First-principles data

formula  theory  result
gas-phase reaction B(nPr)Cl2 → BHCl2 + propene  PBE0-D3(BJ)  magnitude of the transition state's imaginary frequency 330 cm-1; C-H distance in the transition state (breaking bond) 1.833 Å; B-C distance in the transition state (breaking bond) 1.772 Å; B-H distance in the transition state (forming bond) 1.224 Å
gas-phase reaction AsEt3 → AsHEt2 + C2H4  PBE0-D3(BJ)  magnitude of the transition state's imaginary frequency 1097 cm-1; C-H distance in the transition state (breaking bond) 1.381 Å; As-C distance in the transition state (breaking bond) 2.655 Å; As-H distance in the transition state (forming bond) 1.789 Å
gas-phase reaction SiMe3(NEt2) + NH3 → SiMe2(NH2)(NEt2) + CH4  PBE0-D3(BJ)  magnitude of the transition state's imaginary frequency 764 cm-1; N-H distance in the transition state (breaking bond) 1.113 Å; Si-C distance in the transition state (breaking bond) 2.478 Å; C-H distance in the transition state (forming bond) 1.638 Å; Si-N distance in the transition state (forming bond) 1.917 Å
gas-phase reaction InH2F → InH + HF  PBE0-D3(BJ)  magnitude of the transition state's imaginary frequency 1263 cm-1; In-H distance in the transition state (breaking bond) 1.751 Å; In-F distance in the transition state (breaking bond) 2.203 Å; F-H distance in the transition state (forming bond) 1.408 Å